Computed values

wurtzite CdSe (P6$_{3}$mc, #186), phosphorus on the selenium site by DD-RSH-CAM => distance between P and its nearest neighbor Cd in the 0 charge state 2.53 Å, off-centre displacement of the P atom at charge 0 0.08 Å, distance between P and its nearest neighbor Cd in the -1 charge state 2.48 Å, off-centre displacement of the P atom at charge -1 0.02 Å
wurtzite CdS, phosphorus on the sulfur site by DD-RSH-CAM => distance between P and its nearest neighbor Cd in the 0 charge state 2.52 Å, off-centre displacement of the P atom at charge 0 0.08 Å, distance between P and its nearest neighbor Cd in the -1 charge state 2.47 Å, off-centre displacement of the P atom at charge -1 0.03 Å